Calculated properties

crystal & space group & case & theory & remark & result & measured \\
\hline
(11-20) Ag surface & R-3m, #166 & 7.2 Å thick & r2SCAN & - & surface energy σ 1.0 J m-2 & Ag (Fm-3m): mean surface energy 1.14 J/m² (crystal-vapor) \\
(11-20) PdNi surface & P-6m2, #187 & 5.3 Å thick & PBEsol & - & surface energy σ 2.0 J m-2 & - \\
(001) Zr$_2$TiC$_3$ surface & Immm, #71 & 4.9 Å thick & PBEsol & - & density of electronic states g(E) within roughly 0.2 eV on either side of the Fermi level 0.452 states/eV per atom & - \\
(010) La$_2$NiSnO$_6$ surface & P2$_1$/c, #14 & 8.7 Å thick & PBE & - & avg. NN distance r$_{NN}$ 2.102 Å; film thickness measured between the outermost atomic centers 7.790 Å; shortest nearest-neighbor distance 1.980 Å & - \\
InGa$_4$P$_5$ & R3m, #160 & - & LAK & - & computed energy gap 1.9 eV & - \\
(100) α-PbO2-type GeO$_2$ surface & - & 8.7 Å thick & HSE06@PBE & - & ionization energy 9.8 eV & - \\
(001) Ti$_2$GeSi$_3$ surface & P2/c, #13 & 8.6 Å thick & PBEsol & - & workfunction 3.9 eV & - \\
ZnGaPS & R3m & - & r2SCAN & - & computed largest gap near E$_F$ 2.280 eV; computed HOMO-LUMO energy gap ΔE$_{HL}$ 2.280 eV & - \\
(0001) AuAg$_3$ surface & P6$_3$/mmc, #194 & 4.8 Å thick & WC & doubtful & density of electronic states g(E) within roughly 0.2 eV on either side of the Fermi level 0.277 states/eV per atom & - \\
(10-10) InAlAs$_2$ surface & P-3m1, #164 & 13.3 Å thick & PBEsol+D3(BJ) & - & computed energy gap 0.0 eV & - \\
Pt & - & (111) film, about 12 Å thick, with Cu for the outermost Pt & PBE & - & workfunction 4.6 eV & - \\
CoBi$_2$Se$_4$ & R-3m, #166 & two-dimensional crystal, 1L & rev-vdW-DF2 & - & density of electronic states g(E) within roughly 0.2 eV on either side of the Fermi level 0.357 states/eV per atom; spin polarization near E$_F$ 81.26 %; maximum atom-resolved spin moment 0.869 Bohr magnetons & - \\
SnSi$_3$ & Cmcm, #63 & neutral point defect V$_{\mathrm{Si}}$ (next to 2 Si and 2 Sn), 32-atom simulation cell, Si-rich chemical potentials & PET-MAD-S 1.6 (machine-learned potential) & - & formation enthalpy 2.4 eV & - \\
MgZn$_4$S$_5$ & Imm2, #44 & - & r2SCAN & - & cell volume per atom 20 Å³ per atom & - \\
(100) Sc$_4$AlN$_5$ surface & C2/m, #12 & 13.6 Å thick & PBE & - & surface energy σ 3.3 J m-2 & - \\
(11-20) ZnSiN$_2$ surface & R3m, #160 & 4.6 Å thick & PBEsol & - & surface energy σ 1.5 J m-2 & - \\
SnSi$_2$ & I-4m2, #119 & point defect Bi$_{\mathrm{Sn}}$, sublattice concentration 1/10 & PBEsol & - & computed HOMO-LUMO energy gap ΔE$_{HL}$ 0.000 eV & - \\
HfTaC$_2$ & R-3m, #166 & point defect W$_{\mathrm{Ta}}$, doped with 25% tungsten & LDA & - & density of electronic states g(E) within roughly 0.4 eV on either side of the Fermi level 0.292 states/eV per atom & - \\
Nb & Im-3m & (110) surface, 13.8 Å film & LDA & - & avg. NN distance r$_{NN}$ 2.753 Å; film thickness measured between the outermost atomic centers 11.28 Å; shortest nearest-neighbor distance 2.731 Å & - \\
marshite (CuI) & - & point defect Se$_{\mathrm{I}}$, sublattice concentration 1/16 & MACE-MPA-0+D3(BJ) (machine-learned potential) & - & substitutional energy 0.4 eV & - \\
(11-20) CaSiGe surface & R3m, #160 & 11.7 Å thick & r2SCAN & - & surface energy σ 1.0 J m-2 & - \\
ScInGaAlS$_6$ & Cm, #8 & - & PBEsol & doubtful: the cell and its end members may not have kept one structure & ΔH$_{mix}$ relative to In$_2$GaAlS$_6$ (Cm) and Sc$_2$GaAlS$_6$ (Cm) -6.829 meV/atom & - \\
(010) Al$_6$As$_5$P surface & Cm, #8 & 12.1 Å thick & PBE+D3 & - & ionization energy 5.4 eV & - \\
HfZrO4 & I-4m2 & F substituting for O (next to 1 Hf and 2 Zr), 25% F & HSE06 & - & computed largest gap near E$_F$ 4.682 eV; computed HOMO-LUMO energy gap ΔE$_{HL}$ 0.000 eV; total spin magnetic moment of the cell 0.981 Bohr magnetons; maximum atom-resolved spin moment 0.705 Bohr magnetons & - \\
TaMoS$_4$ & P-3m1, #164 & - & PBE+D3(BJ) & - & density of electronic states g(E) within roughly 0.4 eV on either side of the Fermi level 0.317 states/eV per atom & - \\
HfPtS$_4$ & P2/m, #10 & two-dimensional crystal, 2 ML & HSE06@PBE & doubtful: the cells may differ in a second way, such as a distortion that only some of them made, so their differences needn't come from the stated change & computed energy gap 1.7 eV & - \\
CoPdNi & P3m1, #156 & - & PBE & without LO-TO splitting & highest optical phonon frequency at Γ 262 cm-1 & - \\
(110) antifluorite Na$_2$S surface & Fm-3m, #225 & 13.9 Å thick & revPBE+D3 & doubtful: it includes the strain energy of another functional's geometry & surface energy σ 0.6 J m-2 & - \\
Ti2SeS & Imm2 & (100) surface, 6.7 Å film & PET-OMAD-S (machine-learned potential) & - & surface energy σ 1.5 J m-2 & - \\
(0001) alpha-Ga$_2$O$_3$ surface & - & 9.1 Å thick & PBE & - & computed energy gap 2.7 eV & bulk Ga2O3 (α, corundum, R-3c): band gap 5.1 eV \\
WMoGeSi3 & P4mm & Zn substituting for Si (next to 4 Ge, 4 Mo, 1 Si and 1 W), under +2% of biaxial strain in the (001) plane, 16.7% Zn & PBE & - & density of electronic states g(E) within roughly 0.4 eV on either side of the Fermi level 0.372 states/eV per atom & - \\
C14 ZrAl$_2$ & - & - & PBEsol & - & density of electronic states g(E) within roughly 0.4 eV on either side of the Fermi level 0.380 states/eV per atom & - \\